First-principles data

compound, case, functional, remark, relative energy E_rel with the polar configuration as reference [meV per 4-atom cell]
SnS-type monolayer SnS, "at -2% strain along the armchair axis with the other axis held, in a form that is relaxed from a start with the two planes slid opposite ways, and the metals close together between the chalcogens, on the polar form's lattice", DFT-LDA, "not checked against measurements; the gap closes, so it's sensitive to the k-mesh; it has no polar well", 526.73
SnS-type PbGeSSe monolayer with Ge and S on top and Pb and Se on the bottom, "zigzag polar variant, lattice held at that of the polar form", r2SCAN meta-GGA, not checked against measurements, 402.62
Janus monolayer of SnS-type Pb2STe with the PbS half above and the PbTe half below, "polar displacement along the cell diagonal, own relaxed lattice", DFT (PBEsol), not checked against measurements, 8.99
single SiSe sheet adopting the SnS crystal structure, "zigzag polar variant, lattice held at that of the polar form", r2SCAN meta-GGA, "not checked against measurements; the gap closes away from the polar form, so it's sensitive to the k-mesh; the gap closes, so it's sensitive to the k-mesh", 1217.06
SnS-type PbSnSSe monolayer with Sn and S on top and Pb and Se on the bottom, "paraelectric phase, on the ferroelectric lattice", DFT-LDA, not checked against measurements, 30.49
Janus monolayer of SnS-type Sn2STe with the SnS half above and the SnTe half below, "zigzag polar variant, lattice held at that of the polar form", r²SCAN+rVV10, "not checked against measurements; the gap closes away from the polar form, so it's sensitive to the k-mesh", 183.79
SnS-type SnSiSeTe monolayer with Si and Se on top and Sn and Te on the bottom, "lowest form kept from a search in a 2×2 cell, on the polar form's lattice, space group P1", r²SCAN+rVV10, "not checked against measurements; the gap closes away from the polar form, so it's sensitive to the k-mesh; only roughly relaxed, and may have returned to the polar or another known form", -251.00